Simulation summary

crystal; space group; case; method; remark; result
trigonal Ag₂Ge₂LaSr; P-3m1, #164; neutral hydrogen interstitial defect, 24-atom supercell; HSE06 hybrid DFT; -; density of states N(E) averaged over approximately E_F ± 0.4 eV 0.379 states/eV per atom
tetragonal AlMgPt₂; P4/mmm, #123; neutral aluminum vacancy, relative to the pure elements, supercell of 32 atoms; r2SCAN meta-GGA; -; ΔE_f 1.9 eV
InCu3O2; Ibam; neutral Cu vacancy (site 1 of 2), 36-atom cell; DFT (PBEsol); -; density of states N(E) averaged over approximately E_F ± 0.4 eV 0.233 states/eV per atom
(100)-oriented tetragonal CSb₂Sc₂Y₂ surface; I4/mmm, #139; t_film = 11.1 Å; r2SCAN+rVV10+SOC; -; density of states N(E) averaged over approximately E_F ± 0.2 eV 0.839 states/eV per atom
LaTlI; P-3m1; -; r2SCAN+D3(BJ); -; "unit cell dimension a 4.716 Å; length of lattice vector c 11.54 Å; ρ 7.021 g/cm3; mean nearest-neighbour distance 3.153 Å; mean interlayer distance 11.54 Å"
monoclinic Ag₄Al₅; C2/m, #12; neutral silver vacancy (next to 4 Ag and 8 Al), 27-atom supercell; r2SCAN meta-GGA; -; density of states N(E) averaged over approximately E_F ± 0.4 eV 0.288 states/eV per atom
Mg2PdAu6; C2/m; (010) surface, 3.9 Å film; vdW-DF3-opt1; doubtful: it includes the strain energy of another functional's geometry; surface energy 1.3 J/m²
monoclinic Ag₂Cd₂Pt; Cm, #8; -; PET-OMat-S (machine-learned potential); -; "aggregate shear-wave velocity V_S 1.466 km/s; Debye temperature Θ_D from the average sound velocity 186.7 K"